When the GeSb2Se4 (11-20) surface (space group #166) (7.7 Å thin film) is calculated with DFT (r2SCAN), the ionization potential (IP) is 4.9 eV. We ran PBE0@PBE on the potassium phosphide (0001) surface (space group #194) (14.6 Å thin film) and found that its ionization potential (IP) is 2.9 eV. We ran HSE06@PBE on the cinnabar-type mercury telluride (10-10) surface (15.1 Å thin film) and found that its ionization potential (IP) is 5.5 eV. Experimentally, HgTe (F-43m) has an ionisation energy of 5.5 eV (photoelectric threshold). We ran DFT (PBE) on the ordered Sn0.25Si0.75 (11-20) surface (space group #160) (H-terminated 12.2 Å slab) and found that its ionization potential (IP) is 4.5 eV. When the ordered Zr0.5Ti0.5O2 (100) surface (space group #51) (7.8 Å thin film) is calculated with LDA+U, the ionization potential (IP) is 6.8 eV. When a (10-10) film of InSb (about 12 Å thick, with As for the outermost Sb) is calculated with HSEsol, the ionization potential (IP) is 5.2 eV. When the InGa2N3 (100) surface (space group #36) (5.0 Å thin film) is calculated with HSE06@PBE, the ionization potential (IP) is 6.7 eV. When the (11-20) surface of wurtzite MgTe (space group P63mc) (11.4 Å film) is calculated with hybrid DFT (HSE06), the ionization potential (IP) is 6.4 eV. When the thallium bismuth telluride (10-10) surface (space group #166) (6.6 Å thin film) is calculated with RPBE, the ionization potential (IP) is 4.2 eV. When the ordered Sn0.5Si0.5O2 (100) surface (space group #82) (10.5 Å thin film) is calculated with RPBE, the ionization potential (IP) is 7.8 eV. We ran DFT (PBE) on the monoclinic zirconia (001) surface (space group #14) (5.3 Å thin film) (remark: doubtful: the cells may differ in a second way, such as a distortion that only some of them made, so their differences needn't come from the stated change) and found that its ionization potential (IP) is 7.0 eV. When the ordered InAs0.5P0.5 (11-20) surface (space group #156) (8.4 Å thin film) is calculated with DFT (PBEsol), the ionization potential (IP) is 5.2 eV. We ran HSE06@PBE on the Cs3HF2 (001) surface (space group #71) (12.8 Å thin film) and found that its ionization potential (IP) is 3.9 eV. We ran DFT (PBE) on the (11-20) surface of CdBeSeTe (space group P3m1) (10.4 Å film) and found that its ionization potential (IP) is 5.5 eV. When the (001) surface of Ruddlesden-Popper Ba2PbO4 (space group I4/mmm) (19.9 Å film) is calculated with optB88-vdW, the ionization potential (IP) is 3.7 eV. We ran DFT (PBE) on the MgZnSSe (11-20) surface (space group #160) (6.0 Å thin film) and found that its ionization potential (IP) is 6.0 eV. When a neutral tellurium-site vacancy (V_Te) (next to 2 Bi and 1 Sb) in a sheet of BiSbTe3 (calculated in a cell of 20 atoms) is calculated with DFT (PBEsol) (remark: doubtful), the ionization potential (IP) is 4.8 eV. We ran DFT (PBE) on the thortveitite-type manganese pyrovanadate (110) surface (15.3 Å thin film) and found that its ionization potential (IP) is 5.4 eV. Measurements on Mn2V2O7 (phase not stated) find an ionisation energy of 5.5 eV (film, n-type, undoped, UPS). When a 2D sheet of α-platinum dioxide (space group #186) (number of layers: 2) is calculated with PBE+D3(BJ), the ionization potential (IP) is 7.0 eV. We ran HSE06@PBE on a 2D sheet of ordered MoS1.5Se0.5 (space group #8) (number of layers: 2) (remark: doubtful) and found that its ionization potential (IP) is 5.9 eV. When the GeSc2Te4 (100) surface (space group #119) (8.9 Å thin film) is calculated with DFT (PBE), the ionization potential (IP) is 4.8 eV. We ran revPBE on the wurtzite aluminum nitride (11-20) surface (6.2 Å thin film) and found that its ionization potential (IP) is 5.7 eV. As measured, AlN (P63mc) has an ionisation energy of 9.5 eV (air-exposed epitaxial film, unchanged after sputter and anneal, synchrotron ARUPS). We ran DFT-LDA on the Sc2InAlN4 (11-20) surface (space group #166) (7.9 Å thin film) and found that its ionization potential (IP) is 4.0 eV. When the perovskite calcium ruthenium trioxide (100) surface (5.5 Å thin film) is calculated with DFT (r2SCAN), the ionization potential (IP) is 4.4 eV. When the BaSrF2Cl2 (110) surface (space group #74) (6.5 Å thin film) is calculated with revTPSS, the ionization potential (IP) is 6.6 eV. We ran DFT-LDA on the α-cristobalite silica (101) surface (space group #92) (8.0 Å thin film) and found that its ionization potential (IP) is 8.9 eV. As measured, SiO2 (amorphous) has an ionisation energy of 9.4 eV. We ran DFT (PBEsol) on the h-scandium nitride (11-20) surface (9.2 Å thin film) and found that its ionization potential (IP) is 3.1 eV. When the (11-20) surface of Al2PAs (space group R3m) (9.9 Å film) is calculated with DFT-LDA, the ionization potential (IP) is 5.7 eV. We ran DFT (PBEsol) on a 2D sheet of Ge2PBr and found that its ionization potential (IP) is 5.4 eV. When the (111) surface of antifluorite Mg2Sn (space group Fm-3m) (7.8 Å film) is calculated with DFT (r2SCAN), the ionization potential (IP) is 3.6 eV. When the ordered Mg0.5Zn0.5O (11-20) surface (space group #160) (9.7 Å thin film) is calculated with PBE0@PBE, the ionization potential (IP) is 7.4 eV. When the zinc-blende titanium carbide (110) surface (10.0 Å thin film) is calculated with DFT (r2SCAN), the ionization potential (IP) is 3.7 eV.